Calculated properties

MnGeTe3 in R-3, no. 148 / r²SCAN / net magnetization 0.8 Bohr magnetons per atom